First-principles data

At the ωB97X-D3(BJ) level, the product complex of the gas-phase ligand exchange SiF4 + Al(C2H5)3 → SiF3CH2CH3 + Al(C2H5)2F (singlet) shows an entropy at 298 K and 1 bar relative to the separated reactants of -142.1 J/(mol K), a F-Al distance (additional bond between the two reactants) of 2.07 Å, a F-Al Mayer bond order (additional bond between the two reactants) of 0.26 and a total Hirshfeld charge on the first reactant's atoms of -0.15 e.
According to ωB97X-D3(BJ), the reactant adduct in the vapor-phase ligand-exchange step BCl<sub>3</sub> + SiH<sub>3</sub>N(CH<sub>3</sub>)<sub>2</sub> → BCl<sub>2</sub>N(CH<sub>3</sub>)<sub>2</sub> + SiH<sub>3</sub>Cl (spin multiplicity 1) has an entropy at 298 K and 1 bar relative to the separated reactants of -192.5 J/(mol K) and a total Hirshfeld charge on the first reactant's atoms of -0.34 e.
According to ωB97X-D3(BJ), the product complex of the gas-phase protolysis Mo(CH2CHCH2)Cp(CO)2 + CH3OH → Mo(CH2CHCH2)(CH3O)(CO)2 + CpH (spin multiplicity 1) has an entropy at 298 K and 1 bar relative to the separated reactants of -173.2 J/(mol K) and a total Hirshfeld charge on the first reactant's atoms of 0.32 e.
At the ωB97X-D3(BJ) level, the initial adduct of Al(CH<sub>3</sub>)<sub>3</sub> with Si(OH)(NH<sub>2</sub>)<sub>3</sub> in their gas-phase reaction to form Al(OSi(NH<sub>2</sub>)<sub>3</sub>)(CH<sub>3</sub>)<sub>2</sub> and CH<sub>4</sub> (singlet; second reactant: a molecular model of a silanol on nitride; surface modeled: silicon nitride) shows an entropy at 298 K and 1 bar relative to the separated reactants of -191.4 J/(mol K), a Al-N distance (additional bond between the two reactants) of 2.06 Å, a Al-N Mayer bond order (additional bond between the two reactants) of 0.52 and a total Hirshfeld charge on the first reactant's atoms of -0.28 e.
At the ωB97X-D3(BJ) level, an intermediate of the gas-phase ligand exchange Cu(Me-amd) + BH3 → CuH + BH2N(C(CH3)(NCH3))(CH3) (singlet, with both the old and the new bonds; Me-amd: N,N'-dimethylacetamidinate) shows an entropy at 298 K and 1 bar relative to the separated reactants of -175.2 J/(mol K), a Cu-B distance (additional bond between the two reactants) of 2.07 Å, a Cu-B Mayer bond order (additional bond between the two reactants) of 0.40, a Cu-H distance (additional bond between the two reactants) of 1.81 Å, a Cu-H Mayer bond order (additional bond between the two reactants) of 0.24 and a total Hirshfeld charge on the first reactant's atoms of 0.36 e.
According to ωB97X-D3(BJ), the reactant complex of the gas-phase oxidative addition Ru(dmbd)(CO)2 + SiH2Cl2 → Ru(SiH2Cl)(dmbd)Cl(CO)2 (singlet; dmbd: 2,3-dimethylbutadiene) has an entropy at 298 K and 1 bar relative to the separated reactants of -194.9 J/(mol K), a Ru-H distance (additional bond between the two reactants) of 1.63 Å, a Ru-H Mayer bond order (additional bond between the two reactants) of 0.57 and a total Hirshfeld charge on the first reactant's atoms of 0.23 e.
According to ωB97X-D3(BJ), the reactant complex of the gas-phase ligand exchange Pt(MeCp)(CH3)3 + Al(CH3)3 → Pt(CH3)4 + Al(MeCp)(CH3)2 (spin multiplicity 1) has an entropy at 298 K and 1 bar relative to the separated reactants of -210.9 J/(mol K) and a total Hirshfeld charge on the first reactant's atoms of 0.22 e.
At the ωB97X-D3(BJ) level, the reactant complex of the gas-phase ligand exchange AlCl3 + SiH(CH3)3 → AlHCl2 + SiCl(CH3)3 (singlet) shows an entropy at 298 K and 1 bar relative to the separated reactants of -140.9 J/(mol K), a Al-Si distance (additional bond between the two reactants) of 3.08 Å, a Al-Si Mayer bond order (additional bond between the two reactants) of 0.16 and a total Hirshfeld charge on the first reactant's atoms of -0.23 e.
At the ωB97X-D3(BJ) level, the product complex for the gas-phase ligand-exchange reaction MoO<sub>2</sub>Br<sub>2</sub> + AlI<sub>3</sub> → MoO<sub>2</sub>BrI + AlBrI<sub>2</sub> (spin multiplicity 1) shows an entropy at 298 K and 1 bar relative to the separated reactants of -178.9 J/(mol K), a O-Al distance (additional bond between the two reactants) of 1.85 Å, a O-Al Mayer bond order (additional bond between the two reactants) of 0.65 and a total Hirshfeld charge on the first reactant's atoms of 0.03 e.
According to ωB97X-D3(BJ), the product complex for the gas-phase ligand-exchange reaction WOCl<sub>4</sub> + Al(CH<sub>3</sub>)<sub>3</sub> → WO(CH<sub>3</sub>)Cl<sub>3</sub> + Al(CH<sub>3</sub>)<sub>2</sub>Cl (spin multiplicity 1) has an entropy at 298 K and 1 bar relative to the separated reactants of -175.5 J/(mol K), a Cl-Al distance (additional bond between the two reactants) of 2.33 Å, a Cl-Al Mayer bond order (additional bond between the two reactants) of 0.56 and a total Hirshfeld charge on the first reactant's atoms of 0.03 e.
At the ωB97X-D3(BJ) level, the reactant complex (RC) of the oxidative addition Rh(CH<sub>2</sub>CHCH<sub>2</sub>)(CO)(g) + H<sub>2</sub>O(g) → RhH(CH<sub>2</sub>CHCH<sub>2</sub>)(OH)(CO)(g) (spin multiplicity 1) shows an entropy at 298 K and 1 bar relative to the separated reactants of -135.2 J/(mol K) and a total Hirshfeld charge on the first reactant's atoms of -0.17 e.
According to ωB97X-D3(BJ), the reactant complex of the gas-phase ligand exchange Pt(MeCp)(CH3)3 + AlCl3 → Pt(MeCp)(CH3)2Cl + Al(CH3)Cl2 (singlet) has an entropy at 298 K and 1 bar relative to the separated reactants of -196.1 J/(mol K), a H-Al distance (shorter additional bond between the two reactants) of 2.01 Å, a H-Al Mayer bond order (shorter additional bond between the two reactants) of 0.15, a H-Al distance (longer additional bond between the two reactants) of 2.02 Å, a H-Al Mayer bond order (longer additional bond between the two reactants) of 0.16 and a total Hirshfeld charge on the first reactant's atoms of 0.24 e.
According to ωB97X-D3(BJ), an intermediate of the gas-phase oxidative addition RhCl(PF3)2 + SiH4 → RhH(SiH3)Cl(PF3)2 (singlet, with both the old and the new bonds) has an entropy at 298 K and 1 bar relative to the separated reactants of -138.9 J/(mol K) and a total Hirshfeld charge on the first reactant's atoms of 0.03 e.
At the ωB97X-D3(BJ) level, the post-reaction complex for the gas-phase ligand metathesis RhCl₃ + Al(CH₃)₃ → Rh(CH₃)Cl₂ + Al(CH₃)₂Cl (singlet) (remark: a ground state's spin is unsure) shows an entropy at 298 K and 1 bar relative to the separated reactants of -192.9 J/(mol K).
According to ωB97X-D3(BJ), the prereactive complex in the gas-phase abstraction reaction of MoOF<sub>4</sub> with SiCl<sub>3</sub> forming MoOF<sub>3</sub> and SiCl<sub>3</sub>F (multiplicity = 2) has an entropy at 298 K and 1 bar relative to the separated reactants of -146.2 J/(mol K), a Mo-Cl distance (additional bond between the two reactants) of 2.99 Å, a Mo-Cl Mayer bond order (additional bond between the two reactants) of 0.26, a total Hirshfeld charge on the first reactant's atoms of -0.09 e and a net spin population on the first reactant's atoms of 0.02.
At the ωB97X-D3(BJ) level, the pre-reactive complex in the gas-phase reaction of C<sub>6</sub>H<sub>5</sub>NH<sub>2</sub> with Si(OCH<sub>3</sub>)(OSiH<sub>3</sub>)<sub>3</sub> to give CH<sub>3</sub>OH and Si(OSiH<sub>3</sub>)<sub>3</sub>(NHC<sub>6</sub>H<sub>5</sub>) (singlet; second reactant: a molecular model of a methoxy group; surface modeled: silica) shows an entropy at 298 K and 1 bar relative to the separated reactants of -197.6 J/(mol K) and a total Hirshfeld charge on the first reactant's atoms of 0.10 e.